cyclo[C(CHCH3)CHCH(O)CHCH]_ad + O_ad → cyclo[C(CCH3)CHCH(O)CHCH]_ad + OH_ad on the (10-11) surface of Ru was studied in RPBE//rev-vdW-DF2 (remark: a lower path, on which other bonds change too, may exist), where its E_act vs. separately adsorbed reactants equals 1.48 eV.
the reaction BF* + H* → HF* + B* on Rh(111) was studied in rev-vdW-DF2 (remark: this method missed its lab check), where its E_act vs. separately adsorbed reactants equals 2.42 eV.
the reaction CH3C* + O* → CH2C* + OH* on Ir(111) was studied in RPBE//rev-vdW-DF2, where its E_act vs. separately adsorbed reactants equals 1.81 eV.
Within optB88-vdW//rev-vdW-DF2, the reaction Al(CH3)3Cl* + Cu* → Al(CH3)2Cl* + Cu(CH3)* on Cu(111) (remark: the same calculation in rev-vdW-DF2 missed its lab check; the saddle is only one stage's, and another may be higher; DFT didn't follow the whole path) is found to have an E_act vs. separately adsorbed reactants of 0.02 eV.
Within optB88-vdW//rev-vdW-DF2, MoO2I2* + H* → MoO2I* + HI* on Mo(321) (remark: the same calculation in rev-vdW-DF2 missed its lab check; only an estimate, as no saddle converged; the top lies below the separated reactants or products) is found to have an E_act vs. separately adsorbed reactants of 2.10 eV.
Within r²SCAN+rVV10//rev-vdW-DF2, Al(C2H5)3(ads) + TiCl4(ads) → Al(C2H5)3Cl(ads) + TiCl3(ads) on Al-terminated γ-TiAl(110) (remark: the same calculation in rev-vdW-DF2 missed its lab check; the slab's lower magnetic state isn't used) is found to have an E_act vs. separately adsorbed reactants of 1.27 eV.